Computed values

crystal, symmetry, system, method, result
rhombohedral Lu6IrO12, "R-3, no. 148", -, r2SCAN, thermal expansion at 300 K (a) 7.8 ppm/K; thermal expansion at 300 K (b) 7.8 ppm/K; thermal expansion at 300 K (c) 7.7 ppm/K
triclinic BaBS3, "P1, no. 1", -, r²SCAN+rVV10 and r²SCAN, largest longitudinal e 0.29 C/m²; largest longitudinal d 14.1 pC/N; largest shear d 30.8 pC/N; size of hydrostatic d 2.6 pC/N; largest longitudinal g 165 mV m/N; largest thickness coupling k2 1.8 %
triclinic C16H11Cl4CsO6, "P-1, no. 2", CB electrons, r²SCAN with spin–orbit coupling, Seebeck coefficient at 900 K (doping 1e+18 per cm³) -747 μV/K; Seebeck coefficient at 900 K (doping 1e+19 per cm³) -549 μV/K; Seebeck coefficient at 900 K (doping 1e+20 per cm³) -350 μV/K; Seebeck coefficient at 900 K (doping 1e+21 per cm³) -148 μV/K
Sr2AlGeP, P21/m, -, r²SCAN+rVV10 and r²SCAN, mean longitudinal polar phonon 24 meV